hybrid DFT (HSE06) gives SrAl4O7 (strontium dialuminate) (space group C2/c) (temperature: 300) a BTE-calculated κ_latt in the direction of easiest heat flow at 300 K (DFT-HSE06) of 10.55 W/m·K, an orientation-averaged phonon thermal conductivity at 300 K excluding phonon-isotope scattering (BTE with the HSE06 hybrid functional) of 8.19 W/m·K, a τ_4ph⁻¹/τ_tot⁻¹ for heat-carrying phonons at T = 300 K (HSE06, Boltzmann equation) of 5.6 %, a HSE06 BTE mean free path Λ_50 at 50% thermal conductivity accumulation at 300 K of 50.7 nm, a BTE-calculated a-axis lattice thermal conductivity κ_L at T = 300 K at the HSE06 level of 6.90 W/m·K and a κ_ph,b (300 K, HSE06 BTE) of 7.09 W/m·K.